DFT results

compound & system & theory & remark & result \\
\hline
gaseous Ga(NEt2)2⁻ & anion of: bis(diethylamido)gallium & ωB97M-V//ωB97X-D3(BJ) & - & spin multiplicity of the ground state 1 \\
gaseous SiH⁻ & anion of: silylidyne radical & ωB97M-V//ωB97X-D3(BJ) & - & spin multiplicity of the ground state 3 \\
gaseous PdF2⁺ & cation of: palladium difluoride & ωB97M-V//ωB97X-D3(BJ) & a ground state's spin is unsure & spin multiplicity of the ground state 4 \\
gaseous SiMe(NC4H8) & name: methyl(pyrrolidino)silicon & ωB97M-V//ωB97X-D3(BJ) & - & spin multiplicity of the ground state 1 \\
gaseous CoCp(CO)(SMe2) & - & ωB97M-V//PBE0-D3(BJ) & a ground state's spin is unsure & ground-state spin multiplicity 1 \\
gaseous TaF2 & - & ωB97M-V//PBE0-D3(BJ) & a ground state's spin is unsure & ground-state spin multiplicity 4 \\
gaseous NiCl2(thf)⁻ & anion of: dichloro(tetrahydrofuran)nickel & ωB97M-V//ωB97X-D3(BJ) & - & spin multiplicity of the ground state 2 \\
gaseous ReO(OH)⁻ & anion of: hydroxooxorhenium & ωB97M-V//ωB97X-D3(BJ) & - & spin multiplicity of the ground state 2 \\
gaseous Mo(OSiCl(OSiH3)2)Cl4 & - & ωB97M-V//ωB97X-D3(BJ) & - & ground-state spin multiplicity 2 \\
gaseous SbOCl & name: chlorooxoantimony & ωB97M-V//ωB97X-D3(BJ) & - & spin multiplicity of the ground state 1 \\
gaseous WO2(NMe2)⁺ & cation of: (dimethylamido)dioxotungsten & ωB97M-V//ωB97X-D3(BJ) & - & spin multiplicity of the ground state 1 \\
gaseous MoF2 & name: molybdenum difluoride & ωB97M-V//ωB97X-D3(BJ) & - & spin multiplicity of the ground state 5 \\
gaseous Co(NMe2)2⁺ & cation of: bis(dimethylamido)cobalt & ωB97M-V//ωB97X-D3(BJ) & a ground state's spin is unsure & spin multiplicity of the ground state 5 \\
gaseous ZrF⁺ & cation of: zirconium monofluoride & ωB97M-V//ωB97X-D3(BJ) & - & spin multiplicity of the ground state 3 \\
gaseous ReO3⁺ & cation of: rhenium trioxide & ωB97M-V//ωB97X-D3(BJ) & - & spin multiplicity of the ground state 1 \\
gaseous ReF6⁻ & anion of: rhenium hexafluoride & ωB97M-V//ωB97X-D3(BJ) & - & spin multiplicity of the ground state 3 \\
gaseous Nb(NMe2)3⁻ & anion of: tris(dimethylamido)niobium & ωB97M-V//ωB97X-D3(BJ) & a ground state's spin is unsure & spin multiplicity of the ground state 4 \\
gaseous PO & name: phosphorus monoxide & ωB97M-V//ωB97X-D3(BJ) & - & spin multiplicity of the ground state 2 \\
gaseous SnHBr & name: bromohydridotin & ωB97M-V//ωB97X-D3(BJ) & - & spin multiplicity of the ground state 1 \\
gaseous SrI⁻ & anion of: strontium monoiodide & ωB97M-V//ωB97X-D3(BJ) & - & spin multiplicity of the ground state 1 \\
gaseous B(SiH3)2⁻ & anion of: bis(silyl)boron & ωB97M-V//ωB97X-D3(BJ) & - & spin multiplicity of the ground state 3 \\
gaseous GaI & - & ωB97M-V//PBE0-D3(BJ) & - & ground-state spin multiplicity 1 \\
gaseous PdI2⁻ & anion of: palladium diiodide & ωB97M-V//ωB97X-D3(BJ) & - & spin multiplicity of the ground state 2 \\
gaseous Sn(OH)2 & - & ωB97M-V//PBE0-D3(BJ) & - & ground-state spin multiplicity 1 \\